TlInZrBr6 (R3) / TASK / directional harmonic mean hole mass ⟨1/m_h*⟩⁻¹: 3.020 m_e